Computed values

r2SCAN+U predicts that CaNiTeO$_6$ (space group P312) has a net spin moment of 0.00 μB/atom.
hybrid DFT (HSE06) predicts that Zn2SbI (space group I-42d) has a computed electronic band gap of 2.06 eV.